{"formula": "LaY3N4", "sg": "Pm-3m", "xc": "DFT-PBEsol", "energy of mixing from LaN and YN in the Fm-3m structure [meV/atom]": 72.47}